Computed values

We ran PBEsol on Li₂TaVO₆ in R3̄ and found that its formation energy from the elements is -2.5 eV per atom. When Sn3GeO8 in I-42m is calculated with PBE (remark: doubtful: it includes the strain energy of another functional's geometry), the formation energy from the elements is -1.5 eV per atom. When SnHfSi₂O₈ in Pmmm is calculated with RPBE, the formation energy from the elements is -2.0 eV per atom. When AgSbSe₂ in P4/mmm is calculated with PET-OMat-S (machine-learned potential), the formation energy from the elements is -0.1 eV per atom. When AgSbSe2 (Fm-3m) is measured, the formation enthalpy is -91 kJ/mol (298 K, EMF). We ran revTPSS on WMoSe6 in P4/mmm (remark: doubtful: it includes the strain energy of another functional's geometry) and found that its formation energy from the elements is 0.2 eV per atom. When FeCo₂Pt₃Ni₂ in P4mm is calculated with WC (remark: doubtful: it includes the strain energy of another functional's geometry), the formation energy from the elements is -0.1 eV per atom. When GaBP2 in P-6m2 is calculated with PET-OMat-S (machine-learned potential) (remark: doubtful: it includes the strain energy of another functional's geometry), the formation energy from the elements is 0.5 eV per atom. When Sc5In2N7 in I4/mmm is calculated with PET-OMat-S (machine-learned potential), the formation energy from the elements is -1.3 eV per atom.